First-principles data

According to rev-vdW-DF2, WOF4(a) → WF4(a) + O(a) on Si-terminated t-WSi2(112) predosed to a coverage of 18.5 W atoms/nm² (surface cell area 1.24 nm²) (remark: the barrier may be too high, as the path starts above the reactants' lowest state; the surface itself rearranges; the layer is metastable; further bonds break past the saddle) has a breaking W-O bond distance at the TS of 2.83 Å, an imaginary frequency of the transition state (magnitude, rigid slab) of 74 1/cm, a Q_ads^TS (Bader, net) of -2.22 e and a zero-point energy correction to the forward activation energy of -0.02 eV.